Q: What does DFT-r2SCAN give for Cu substituting for Au in Ca3Pd8Au (space group R3m) (1 in 4)?
A: The mean density of states in a window of roughly ±0.4 eV centred on E_F is 0.512 states/eV per atom.

Task: estimate the r²SCAN-L result for Sr2Mg2GaSn (space group P21/m).
Answer: mean density of states in a window of roughly ±0.4 eV centred on E_F 0.442 states/eV per atom

Q: What does DFT-r2SCAN give for Co_{Ni} (9-fold site) in Ni12Yb2As7 (space group #174) (Co doping level: 8.33%) (remark: doubtful)?
A: The mean density of states in a window of roughly ±0.4 eV centred on E_F is 1.244 states/eV per atom.

Task: estimate the DFT-PBEsol result for Bi_{Ti} (next to 2 C and 4 N) in HfTiCN (space group #25) (site fraction 1/8).
Answer: mean density of states in a window of roughly ±0.4 eV centred on E_F 0.251 states/eV per atom

Q: What does r²SCAN+D4+SOC give for Au substituting for Ag in CaAg2Zn2 (space group I4/mmm) (1 in 10)?
A: The mean density of states in a window of roughly ±0.4 eV centred on E_F is 0.407 states/eV per atom.

Q: What does HISS give for Al substituting for Sn in Ti3Sn (space group Pm-3m) (1 in 8)?
A: The mean density of states in a window of roughly ±0.4 eV centred on E_F is 0.793 states/eV per atom.

Q: What does vdW-DF-C09 give for Zr_{La} in Al3IrLa (space group #107) (site fraction 1/5)?
A: The mean density of states in a window of roughly ±0.4 eV centred on E_F is 0.567 states/eV per atom.

Task: estimate the DFT-HSE06 result for V_{Al}^0 (site 2 of 3) in Al2CuTi3 (space group #10) (calculated in a cell of 24 atoms).
Answer: mean density of states in a window of roughly ±0.4 eV centred on E_F 0.726 states/eV per atom

Task: estimate the DFT-HSE06 result for Ag_{In} (8-fold site) in In9Mg2Sr3 (space group #12) (site fraction 1/18).
Answer: mean density of states in a window of roughly ±0.4 eV centred on E_F 0.296 states/eV per atom

Q: What does DFT (LDA) give for In2Cu2PdPtZr2 (space group #115)?
A: The mean density of states in a window of roughly ±0.4 eV centred on E_F is 0.418 states/eV per atom.

Q: What does DFT (LDA) give for Ni2NpSi2 (space group #139)?
A: The mean density of states in a window of roughly ±0.4 eV centred on E_F is 1.732 states/eV per atom and the maximum spin magnetic moment on a single atom is 3.173 μ_B.

Task: estimate the r²SCAN+SOC result for purple plague (AuAl2) (space group Fm-3m) (remark: doubtful).
Answer: mean density of states in a window of roughly ±0.4 eV centred on E_F 0.303 states/eV per atom

Q: What does r²SCAN+rVV10 give for Co substituting for Cr in CrAu6In (space group P4/mmm) (1 in 4) (remark: not the ground state)?
A: The mean density of states in a window of roughly ±0.4 eV centred on E_F is 0.354 states/eV per atom, the degree of spin polarisation around E_F is 4.86 %, the total spin magnetic moment of the cell is 14.73 μ_B and the maximum spin magnetic moment on a single atom is 3.979 μ_B.

Q: What does MS-PBEl give for D022 vanadium trialuminide?
A: The mean density of states in a window of roughly ±0.4 eV centred on E_F is 0.265 states/eV per atom.

Task: estimate the DFT-r2SCAN result for Cu_{i}^0 in Ga2InB2Sb5 (space group #8) (calculated in a cell of 30 atoms).
Answer: mean density of states in a window of roughly ±0.4 eV centred on E_F 0.181 states/eV per atom

Q: What does LDA+U+SOC give for Ni4MnCe (space group #216)?
A: The mean density of states in a window of roughly ±0.4 eV centred on E_F is 1.154 states/eV per atom, the maximum spin magnetic moment on a single atom is 3.609 μ_B and the magnitude of the largest atomic orbital magnetic moment is 0.053 μ_B.

Q: What does DFT-PBEsol give for Ti_{Co} in C15 Co2Nb (space group #227) (site fraction 1/16) (remark: doubtful: the average over energy may be far from the value at the Fermi level itself, and can even change the other way)?
A: The mean density of states in a window of roughly ±0.4 eV centred on E_F is 1.444 states/eV per atom.

Task: estimate the DFT-PBEsol result for Au_{Ag} in Ag3Pt (space group #221) (site fraction 1/24).
Answer: mean density of states in a window of roughly ±0.4 eV centred on E_F 0.371 states/eV per atom

Q: What does r²SCAN+SOC give for Mg_{Ti} in Al8Mo2Ti (space group #8) (site fraction 1/5)?
A: The mean density of states in a window of roughly ±0.4 eV centred on E_F is 0.378 states/eV per atom.

Q: What does DFT (LDA) give for Si substituting for Al (12-fold site) in Ti6Ni7Al16 (space group Fm-3m) (1 in 16)?
A: The mean density of states in a window of roughly ±0.4 eV centred on E_F is 0.439 states/eV per atom.

Task: estimate the DFT-r2SCAN result for Co_{Cu} in Al3Cu2 (space group #164) (site fraction 1/12).
Answer: mean density of states in a window of roughly ±0.4 eV centred on E_F 0.245 states/eV per atom

Task: estimate the DFT-PBEsol result for VFeMnGeN (space group Fmmm) (remark: doubtful).
Answer: mean density of states in a window of roughly ±0.4 eV centred on E_F 0.770 states/eV per atom, degree of spin polarisation around E_F -0.44 %, maximum spin magnetic moment on a single atom 1.910 μ_B and mixing energy relative to Fe2MnGeN and V2MnGeN in the I4/mcm structure -25.09 meV/atom

Q: What does BLYP give for H_{i}^0 in W3B (space group #63) (calculated in a cell of 24 atoms)?
A: The mean density of states in a window of roughly ±0.4 eV centred on E_F is 0.510 states/eV per atom.

Q: What does DFT-PBEsol give for Pd_{Ru} in Ga6IrRuBa2 (space group #225) (site fraction 1/4)?
A: The mean density of states in a window of roughly ±0.4 eV centred on E_F is 0.403 states/eV per atom.

Q: What does DFT-r2SCAN give for Co10WCr (space group #8) (remark: doubtful)?
A: The mean density of states in a window of roughly ±0.4 eV centred on E_F is 0.902 states/eV per atom, the degree of spin polarisation around E_F is -45.84 %, the maximum spin magnetic moment on a single atom is 2.101 μ_B and the mixing energy relative to CrCo5 and WCo5 in the Amm2 structure is -6.113 meV/atom.

Task: estimate the DFT-r2SCAN result for Cd_{Co} in CoFeMn2N4 (space group #82) (site fraction 1/4).
Answer: mean density of states in a window of roughly ±0.4 eV centred on E_F 0.640 states/eV per atom

Q: What does r²SCAN+SOC give for Sc6Ge2PS3 (space group #12)?
A: The mean density of states in a window of roughly ±0.4 eV centred on E_F is 0.231 states/eV per atom.

Task: estimate the v2-sregTM result for Pt substituting for Y in CrB-type YSi (space group Cmcm) (6.25% Pt).
Answer: mean density of states in a window of roughly ±0.4 eV centred on E_F 0.525 states/eV per atom

Task: estimate the DFT-PBEsol result for V_{Ni}^0 in InNiZrSe3 (space group #63) (calculated in a cell of 36 atoms).
Answer: mean density of states in a window of roughly ±0.4 eV centred on E_F 0.489 states/eV per atom

Q: What does EV93 give for Ge substituting for P in In3PSb2 (space group P-3m1) (1 in 4)?
A: The mean density of states in a window of roughly ±0.4 eV centred on E_F is 0.499 states/eV per atom.

Q: What does r²SCAN+D3(BJ) give for a neutral W vacancy (next to 2 S and 4 Se) in Nb2W2S3Se5 (space group Pm) (24-atom cell)?
A: The mean density of states in a window of roughly ±0.4 eV centred on E_F is 0.286 states/eV per atom.

Q: What does SG4 give for V_{As}^0 in Rh6MgSiAs3 (space group #187) (calculated in a cell of 33 atoms)?
A: The mean density of states in a window of roughly ±0.4 eV centred on E_F is 0.499 states/eV per atom.